First-principles data

Compound & Space group & System & Method & Calculated band gap [eV] \\
\hline
trigonal ordered HgS₀.₅Se₀.₅(112̄0) & P3m1, No. 156 & thickness t = 4.3 Å & HSE06 & 2.3 \\